DFT results

Compound  Space group  Case  Method  Remark  Defect formation energy [eV]
ferroelectric SnPS<sub>3</sub>  -  neutral S<sub>P</sub> center (site 2 of 2), pure-element reservoirs, 40-atom supercell  DFT-r2SCAN  -  2.91
Ti<sub>2</sub>CN  Pmmn, No. 59  neutral H<sub>i</sub> center, pure-element reservoirs, 32-atom supercell  PET-MAD-S 1.6 (machine-learned potential)  -  1.37
KNa<sub>5</sub>S<sub>6</sub>  Amm2, No. 38  neutral Na<sub>S</sub> center (site 1 of 2), pure-element reservoirs, 36-atom supercell  WC  doubtful: it includes the strain energy of another functional's geometry  0.12
ordered Cd<sub>0.5</sub>Zn<sub>0.5</sub>Se<sub>0.5</sub>Te<sub>0.5</sub>  Cm, No. 8  neutral Zn<sub>Cd</sub> center (site 2 of 3), pure-element reservoirs, 24-atom supercell  DFT-PBEsol  -  -0.02
Al<sub>4</sub>HfZrC<sub>5</sub>  R3m, No. 160  neutral Hf<sub>Al</sub> center (site 2 of 4), pure-element reservoirs, 33-atom supercell  PET-MAD-S 1.6 (machine-learned potential)  -  -0.25
ordered W<sub>0.75</sub>Mo<sub>0.25</sub>Te<sub>2</sub>  Pm, No. 6  neutral V<sub>Te</sub> center (site 1 of 8), pure-element reservoirs, 24-atom supercell  MACE-MPA-0 (machine-learned potential)  doubtful: it includes the strain energy of another functional's geometry  1.71
ordered HfTa<sub>0.5</sub>Nb<sub>0.5</sub>C<sub>2</sub>  C2/m, No. 12  neutral V<sub>C</sub> center (site 4 of 4), pure-element reservoirs, 32-atom supercell  SevenNet-l3i5 (machine-learned potential)  -  1.27
ordered ZnGa<sub>0.5</sub>Al<sub>1.5</sub>O<sub>4</sub>  P1, No. 1  neutral V<sub>O</sub> center (site 7 of 8), pure-element reservoirs, 28-atom supercell  MACE-MPA-0 (machine-learned potential)  -  4.29
NiAs-type SnCu  P63/mmc  neutral Sn-on-Cu antisite, 32-atom cell, Cu-rich  DFT-PBEsol  -  1.34
ordered In<sub>0.2</sub>Al<sub>0.8</sub>Sb  P1, No. 1  neutral V<sub>Al</sub> center (site 3 of 4), pure-element reservoirs, 30-atom supercell  AM05  doubtful: it includes the strain energy of another functional's geometry  2.28
zinc-blende Si<sub>0.5</sub>Ge<sub>0.5</sub>  F-43m, No. 216  neutral Si<sub>Ge</sub> center, 32-atom cell, Si-rich growth conditions  PW91  doubtful  0.01
ordered Ge<sub>0.625</sub>Si<sub>0.375</sub>  P3m1, No. 156  neutral V<sub>Ge</sub> center (site 1 of 5), 32-atom cell, Si-rich growth conditions  MACE-MPA-0 (machine-learned potential)  -  2.20
WMoSeTe3  P3m1  neutral O interstitial, 24-atom cell, from the pure elements  rev-vdW-DF2  -  0.64
YRu<sub>3</sub>AlSi  P-6m2, No. 187  neutral Al<sub>Y</sub> center, pure-element reservoirs, 36-atom supercell  DFT-r2SCAN  -  3.25
Al<sub>2</sub>NP  P3m1, No. 156  neutral O<sub>i</sub> center, biaxially strained by -2% in the (0001) plane (ordered-cell indices), supercell of 36 atoms, chemical potentials of the pure elements  DFT-PBE  doubtful: it includes the strain energy of another functional's geometry  -1.50
ordered TaBr<sub>2.5</sub>Cl<sub>1.5</sub>  Cm, No. 8  neutral Li<sub>i</sub> center, pure-element reservoirs, 30-atom supercell  r2SCAN+D3(BJ)  doubtful: it includes the strain energy of another functional's geometry  -2.00